DFT results

[r²SCAN+rVV10] Bi4PdPt (No. 123): wavelength (dip in reflectance) = 610 nm, reflectance (dip in reflectance) = 54 %
[r²SCAN] CuS2Ti (No. 160): nearest neighbours (Cu–S) = 2.19 Å, nearest neighbours (Ti–S) = 2.45 Å
[r²SCAN+rVV10] MgSb4Se7 (C2/m), 121Sb Mössbauer spectrum: mean isomer shift against InSb = -6.61 mm/s
[r²SCAN+rVV10] Cl6GaInTh (No. 163): quadrupole coupling size (Ga) = 3.08 MHz, highest NQR line (Ga) = 1.54 MHz, field gradient Vzz (Th) = 8.97 ×10²¹ V/m², field gradient's asymmetry (Th) = 0.00, quadrupole coupling size (Th) = 675 MHz, highest NQR line (Th) = 202 MHz
[r²SCAN+rVV10] Sb5Sc6Te (No. 12): elastic constant (C11) = 129 GPa, elastic constant (C12) = 37.8 GPa, elastic constant (C13) = 51.6 GPa, elastic constant (C22) = 128 GPa, elastic constant (C23) = 51.5 GPa, elastic constant (C33) = 114 GPa
[r²SCAN] AsCaCuO4 (No. 74): field gradient Vzz (Ca) = -3.50 ×10²¹ V/m², field gradient's asymmetry (Ca) = 0.38, quadrupole coupling size (Ca) = 3.45 MHz, highest NQR line (Ca) = 0.729 MHz, field gradient Vzz (Cu) = 9.17 ×10²¹ V/m², field gradient's asymmetry (Cu) = 0.94
[r²SCAN] Ba2Ir3RhSn4 (No. 115): bulk modulus = 102 GPa
[r²SCAN] AuGe3La2Pd4 (No. 115): mean Bader basin volume (La) = 21.7 Å³, mean Bader basin volume (Pd) = 20.1 Å³, mean Bader basin volume (Au) = 21.5 Å³, mean Bader basin volume (Ge) = 17.9 Å³